First-principles data

crystal & symmetry & functional & max. atomic spin moment m$_s$ [μ_B] \\
\hline
hexagonal NiRbI$_3$ & P6$_3$/mmc & PBE & 1.263 \\